Q: What does r²SCAN give for Al2GaSr2 [C2/m]?
A: The spectral extent of optical hyperbolicity is 0.00 eV and the absorptive part ε_2 of the interband dielectric function averaged from 800 to 2500 nm is 23.

Q: What does r²SCAN give for TiLi2K4Ge4O13 [P4nc]?
A: The elastic tensor component C11 is 102 GPa, the elastic tensor component C12 is 25.4 GPa, the elastic tensor component C13 is 29.1 GPa, the elastic tensor component C33 is 85.0 GPa, the elastic tensor component C44 is 30.4 GPa and the elastic tensor component C66 is 27.8 GPa.

Q: What does r²SCAN+rVV10 shifted to the HSE06 gap give for BiTlLi2Br6 [R-3]?
A: The lowest photon energy with direct absorption coefficient α_dir ≥ 1 μm⁻¹ is 3.61 eV, the calculated onset–gap separation (E_onset − E_gap) is 0.11 eV, the lowest photon energy with direct absorption coefficient α_dir ≥ 10 μm⁻¹ is 3.96 eV, the direct absorption coefficient at 589 nm is 0.00 per μm and the theoretical maximum power conversion efficiency of a 0.5 μm thick solar cell from direct absorption is 0.9 %.

Task: estimate the r²SCAN result for InRhHf2 [P4/mmm].
Answer: n(Hf 5d) per atom summed over filled states 3.0, occupied Hf 5d band center relative to the Fermi level -2.32 eV, n(Rh 4d) per atom summed over filled states 8.2, occupied Rh 4d band center relative to the Fermi level -3.26 eV, n(In 5s) per atom summed over filled states 1.0 and occupied In 5s band center relative to the Fermi level -6.21 eV

Task: estimate the r²SCAN result for Al5CrSc [P4/mmm].
Answer: intensity reflection coefficient at 450 nm 52 %, intensity reflection coefficient at 550 nm 60 %, intensity reflection coefficient at 633 nm 67 % and intensity reflection coefficient at 650 nm 66 %

Q: What does r²SCAN give for Cu3Sr2Ge5 [Ibam]?
A: The nearest-neighbour Cu–Ge distance is 2.46 Å and the nearest-neighbour Sr–Ge distance is 3.16 Å.

Task: estimate the r²SCAN+rVV10 result for beta-HfNBr [R-3m].
Answer: n(Hf 5d) per atom summed over filled states 2.0, band center ε_5d − E_VBM of occupied Hf states -3.42 eV, n(N 2p) per atom summed over filled states 4.2, band center ε_2p − E_VBM of occupied N states -2.85 eV, n(Br 4p) per atom summed over filled states 5.3 and band center ε_4p − E_VBM of occupied Br states -2.66 eV

Q: What does r²SCAN+rVV10 give for TlIn5S6 [P21/m]?
A: The effective mass of electrons is 0.58 m_0.